First-principles data

Cu substituting for Pt (next to 2 B) in UPt4B in P6/mmm (12.5% Cu) was studied in HSE06 hybrid DFT, where its electronic DOS in a window of about ±0.4 eV centered on the Fermi energy equals 0.342 states/eV per atom, its near-E_F spin polarization equals 8.56 %, its total spin magnetic moment of the cell equals 4.388 μ_B and its maximum local spin moment equals 2.079 μ_B. The neutral nitrogen vacancy (V_{N}) in molybdenum mononitride in P63/mmc (32 atoms/cell) was studied in DFT-LDA, where its electronic DOS in a window of about ±0.4 eV centered on the Fermi energy equals 0.429 states/eV per atom. Within r2SCAN meta-GGA, L12 FePd3 is found to have an electronic DOS in a window of about ±0.4 eV centered on the Fermi energy of 0.748 states/eV per atom, a near-E_F spin polarization of -45.63 % and a maximum local spin moment of 3.481 μ_B. In experiments on it, the ordered moment is 3.1 μB (Cu3Au type, for Fe, atomically ordered, neutron diffraction). Mg2Pd3Pb in C2/m was studied in GGA-PBEsol, where its electronic DOS in a window of about ±0.4 eV centered on the Fermi energy equals 0.376 states/eV per atom, its Hill shear modulus equals 30.29 GPa, its Young's modulus (Voigt–Reuss–Hill average) equals 83.23 GPa, its VRH Poisson's ratio equals 0.374, its polycrystalline P-wave velocity equals 3.983 km/s and its polycrystalline transverse sound velocity equals 1.788 km/s. An antimony substitutional on silicon (Sb_{Si}) (12-fold site) in C49 titanium disilicide in Cmcm (1 of 36 replaced) was studied in GGA-PBEsol, where its electronic DOS in a window of about ±0.4 eV centered on the Fermi energy equals 0.312 states/eV per atom. L12 TaRh3 was studied in PBEsol+SOC, where its electronic DOS in a window of about ±0.4 eV centered on the Fermi energy equals 0.606 states/eV per atom. An aluminum substitutional on silver (Al_{Ag}) in AISe in R-3m (1 of 7 replaced) was studied in GGA-PBEsol, where its electronic DOS in a window of about ±0.4 eV centered on the Fermi energy equals 0.186 states/eV per atom. Within HSEsol, Mg2YSnN in P4/mmm is found to have an electronic DOS in a window of about ±0.4 eV centered on the Fermi energy of 0.054 states/eV per atom.